Computed values

crystal & symmetry & functional & remark & computed gap between occupied and unoccupied bands at the sampled k-points (may overestimate the band gap, reported as 0 below 0.1 eV) [eV] \\
\hline
praseodymium yttrium cobalt silicide PrYCo2Si2 & P6_3/mmc, #194 & PBE & 4f levels left out & 0.00 \\
MgCoZn8O10 & P3m1 & PBE+U & - & 0.45 \\
lithium europium gadolinium telluride LiEuGdTe3 & Pnma, #62 & PBE+U & - & 0.82 \\
lanthanum nickel manganese oxide La3NiMnO8 & Cmcm, #63 & r2SCAN & - & 0.75 \\
Mn4O13Sb2Sn2 & P1, #1 & PBE+U & - & 0.79 \\
Sr4IrMnO8 & P4/mmm & r2SCAN & - & 0.00 \\
strontium chromium indium oxide Sr4Cr2InO9 & Fmm2, #42 & r2SCAN & - & 0.00 \\
rubidium strontium vanadium oxide RbSrVO3 & Cmce, #64 & PBE+U & - & 1.69 \\